DFT results

initially bare monoclinic HfO2(-111), then modified (added HCl: 0.8 per nm²), recoil ejection of HfCl from the surface, kick along the outward normal to the group HfCl as a whole with ligands that it shared with its neighbours, which has 6 Hf-O and 2 Cl-Hf bonds to the surface and whose Hf lies 1.82 Å below the highest atom, 1.31 nm² cell at 0 K, one trajectory after a recoil of 22.91 eV, the departing fragment being the kicked atoms with any ligands that hung on them, less any that have broken away / r2SCAN molecular dynamics / highest inward force on the departing fragment 6.80 eV/Å / height of the departing fragment above its starting position at the greatest restoring force 0.78 Å